Calculated properties

formula & space group & system & theory & remark & result \\
\hline
NiRu & P4/mmm & keeping the RuIr lattice & r2SCAN & - & electronic density of states near the Fermi level (within about 0.2 eV) 0.783 states/eV per atom; mean Fermi speed 4.293 10⁵ m/s; DOS spin polarization near E_F 3.41 %; highest spin magnetic moment among all atomic sites 1.825 μB \\
MoAg & Cmmm & - & PBE & doubtful: it includes the strain energy of another functional's geometry & enthalpy of formation 0.5 eV atom⁻¹ \\
GeGa2Te4 & I-4m2 & - & LDA & without LO-TO splitting & highest Γ-point phonon frequency 164 cm⁻¹ \\
NbTa5C6 & Pmmm & (001) plane strained biaxially by +1.5% & PBE & - & volume per atom 11 Å³/atom \\
In3AsSb2 & Imm2 & external pressure of 1 GPa & PBEsol & - & largest As–ligand distance in the first coordination shell 2.662 Å; volumetric strain -2.036 % \\
SnO & - & sheet, +2% uniaxial strain along a shortest lattice vector & PBE & - & E_vac − E_VBM 5.2 eV \\
GaBPAs & R3m & - & PBEsol & - & elastic constant C13 42.37 GPa; elastic constant C33 243.6 GPa; elastic constant C44 65.69 GPa; ν_VRH 0.206; empirical Vickers hardness estimate 11.10 GPa; longitudinal sound velocity v_l (polycrystalline) 6.615 km/s \\
InBe2N2Cl & P-6m2 & - & SevenNet-l3i5+D3(BJ) (machine-learned potential) & - & enthalpy of formation -0.5 eV atom⁻¹ \\